DFT results

## V_O in low-density a-InGaZnO₄ (5.53 g/cm³), model 3 (168 atoms/cell)
HSE06 (relaxed in HSE06) + transition-state theory with r2SCAN prefactors results
remark: a learned potential made the glass; not checked against measurements; corrected for the glass's own relaxation
log10 of the defect diffusion coefficient in cm²/s for charge state +2 at 100 °C: -17.9
log10 of the defect diffusion coefficient in cm²/s for charge state +2 at 200 °C: -14.4
log10 of the defect diffusion coefficient in cm²/s for charge state +2 at 300 °C: -12.2
log10 of the defect diffusion coefficient in cm²/s for charge state +2 at 400 °C: -10.6

## H interstitial in amorphous Ga-Zn-O (Ga:Zn = 2:1), model 8 (168 atoms/cell)
HSE06 (relaxed in HSE06) + transition-state theory with r2SCAN prefactors results
remark: a learned potential made the glass; the activation energy is too high, to judge by measurements
log10 D (cm²/s) at 200 °C, EF at the CBM, with trapping in charge state -1: -14.3
log10 D (cm²/s) at 300 °C, EF at the CBM, with trapping in charge state -1: -12.1
log10 D (cm²/s) at 400 °C, EF at the CBM, with trapping in charge state -1: -10.5

## H interstitial in amorphous In-W-O (In:W = 5:1), model 5 (165 atoms/cell)
DD-PBE0 + transition-state theory with r2SCAN prefactors results
remark: a learned potential made the glass; the activation energy is too high, to judge by measurements on In-Ga-Zn oxides
log10 of the defect diffusion coefficient in cm²/s for charge state +1 at 100 °C: -15.5
log10 of the defect diffusion coefficient in cm²/s for charge state +1 at 200 °C: -12.5
log10 of the defect diffusion coefficient in cm²/s for charge state +1 at 300 °C: -10.6
log10 of the defect diffusion coefficient in cm²/s for charge state +1 at 400 °C: -9.3

## a-In-Si-Zn-O (In:Si:Zn = 3:1:2) containing an H_i defect, model 6 (145 atoms/cell)
HSE06 + transition-state theory with r2SCAN prefactors results
remark: a learned potential made the glass; the activation energy is too high, to judge by measurements on In-Ga-Zn oxides
log10 D (cm²/s) at 100 °C, EF at the CBM, with trapping in charge state -1: -16.1
log10 D (cm²/s) at 200 °C, EF at the CBM, with trapping in charge state -1: -13.1
log10 D (cm²/s) at 300 °C, EF at the CBM, with trapping in charge state -1: -11.2
log10 D (cm²/s) at 400 °C, EF at the CBM, with trapping in charge state -1: -9.8

## H interstitial in amorphous In-Si-O (In:Si = 5:1), averaged over samples
DD-PBE0 + transition-state theory with r2SCAN prefactors results
remark: a learned potential made the glass; the activation energy is too high, to judge by measurements on In-Ga-Zn oxides
log10 D (cm²/s) at 100 °C, EF at the CBM, with trapping in charge state -1: -19.3
log10 D (cm²/s) at 200 °C, EF at the CBM, with trapping in charge state -1: -15.5
log10 D (cm²/s) at 300 °C, EF at the CBM, with trapping in charge state -1: -13.0
log10 D (cm²/s) at 400 °C, EF at the CBM, with trapping in charge state -1: -11.3

## H interstitial in amorphous Sn-Zn-O (Sn:Zn = 1:2), model 5 (154 atoms/cell)
HISS + transition-state theory with r2SCAN prefactors results
remark: a learned potential made the glass; the activation energy is too high, to judge by measurements on In-Ga-Zn oxides
log10 of the defect diffusion coefficient in cm²/s for charge state +1 at 100 °C: -16.1
log10 of the defect diffusion coefficient in cm²/s for charge state +1 at 200 °C: -13.0
log10 of the defect diffusion coefficient in cm²/s for charge state +1 at 300 °C: -11.0
log10 of the defect diffusion coefficient in cm²/s for charge state +1 at 400 °C: -9.6

## a-In-Hf-Zn-O (In:Hf:Zn = 3:1:2) containing an H_i defect, model 5 (145 atoms/cell)
HISS + transition-state theory with r2SCAN prefactors results
remark: a learned potential made the glass; the activation energy is too high, to judge by measurements on In-Ga-Zn oxides
log10 of the defect diffusion coefficient in cm²/s for charge state +1 at 100 °C: -19.0
log10 of the defect diffusion coefficient in cm²/s for charge state +1 at 200 °C: -15.3
log10 of the defect diffusion coefficient in cm²/s for charge state +1 at 300 °C: -12.9
log10 of the defect diffusion coefficient in cm²/s for charge state +1 at 400 °C: -11.3

## H interstitial in amorphous In-Zn-O (In:Zn = 1:2), averaged over samples
r2SCAN + transition-state theory results
remark: a learned potential made the glass; the activation energy is too high, to judge by measurements
log10 of the defect diffusion coefficient in cm²/s for charge state +1 at 100 °C: -16.8
log10 of the defect diffusion coefficient in cm²/s for charge state +1 at 200 °C: -13.5
log10 of the defect diffusion coefficient in cm²/s for charge state +1 at 300 °C: -11.4
log10 of the defect diffusion coefficient in cm²/s for charge state +1 at 400 °C: -9.9

## H interstitial in amorphous In-Ga-O (In:Ga = 2:1), model 3 (180 atoms/cell)
DD-PBE0 + transition-state theory with r2SCAN prefactors results
remark: a learned potential made the glass; the activation energy is too high, to judge by measurements
log10 of the defect diffusion coefficient in cm²/s for charge state +1 at 100 °C: -18.8
log10 of the defect diffusion coefficient in cm²/s for charge state +1 at 200 °C: -15.1
log10 of the defect diffusion coefficient in cm²/s for charge state +1 at 300 °C: -12.7
log10 of the defect diffusion coefficient in cm²/s for charge state +1 at 400 °C: -11.0

## a-In-Ga-Zn-O (In:Ga:Zn = 1:3:6) containing an H_i defect, model 7 (154 atoms/cell)
HSE06 (relaxed in HSE06) + transition-state theory with r2SCAN prefactors results
remark: a learned potential made the glass; the activation energy is too high, to judge by measurements
log10 D (cm²/s) at 100 °C, EF at the CBM, with trapping in charge state -1: -15.7
log10 D (cm²/s) at 200 °C, EF at the CBM, with trapping in charge state -1: -12.6
log10 D (cm²/s) at 300 °C, EF at the CBM, with trapping in charge state -1: -10.6
log10 D (cm²/s) at 400 °C, EF at the CBM, with trapping in charge state -1: -9.3

## interstitial H in amorphous Ga-Zn oxide (Ga:Zn = 1:5), 150-atom sample no. 2
DD-PBE0 + transition-state theory with r2SCAN prefactors results
remark: a learned potential made the glass; the activation energy is too high, to judge by measurements
log10 of the defect diffusion coefficient in cm²/s for charge state +1 at 100 °C: -22.9
log10 of the defect diffusion coefficient in cm²/s for charge state +1 at 200 °C: -18.2
log10 of the defect diffusion coefficient in cm²/s for charge state +1 at 300 °C: -15.1
log10 of the defect diffusion coefficient in cm²/s for charge state +1 at 400 °C: -12.9

## oxygen vacancy (V_O) in amorphous indium gallium oxide with In:Ga = 1:2, model 4 (180 atoms/cell)
r2SCAN + transition-state theory results
remark: a learned potential made the glass; not checked against measurements; corrected for the glass's own relaxation
log10 of the defect diffusion coefficient in cm²/s for charge state +2 at 100 °C: -17.0

## a-In-Sn-Zn-O (In:Sn:Zn = 3:1:2) containing an H_i defect, averaged over samples
r2SCAN + transition-state theory results
remark: a learned potential made the glass; the activation energy is too high, to judge by measurements on In-Ga-Zn oxides
log10 of the defect diffusion coefficient in cm²/s for charge state +1 at 100 °C: -16.7
log10 of the defect diffusion coefficient in cm²/s for charge state +1 at 200 °C: -13.6
log10 of the defect diffusion coefficient in cm²/s for charge state +1 at 300 °C: -11.6
log10 of the defect diffusion coefficient in cm²/s for charge state +1 at 400 °C: -10.2

## H interstitial in amorphous In-Hf-O (In:Hf = 5:1), averaged over samples
HISS + transition-state theory with r2SCAN prefactors results
remark: a learned potential made the glass; the activation energy is too high, to judge by measurements on In-Ga-Zn oxides
log10 D (cm²/s) at 100 °C, EF at the CBM, with trapping in charge state -1: -19.7
log10 D (cm²/s) at 200 °C, EF at the CBM, with trapping in charge state -1: -15.7
log10 D (cm²/s) at 300 °C, EF at the CBM, with trapping in charge state -1: -13.1
log10 D (cm²/s) at 400 °C, EF at the CBM, with trapping in charge state -1: -11.3

## a-In-Ga-Zn-O (In:Ga:Zn = 5:1:3) containing an H_i defect, averaged over samples
HSE06 + transition-state theory with r2SCAN prefactors results
remark: a learned potential made the glass; the activation energy is too high, to judge by measurements
log10 D (cm²/s) at 100 °C, EF at the CBM, with trapping in charge state -1: -19.1
log10 D (cm²/s) at 200 °C, EF at the CBM, with trapping in charge state -1: -15.3
log10 D (cm²/s) at 300 °C, EF at the CBM, with trapping in charge state -1: -12.9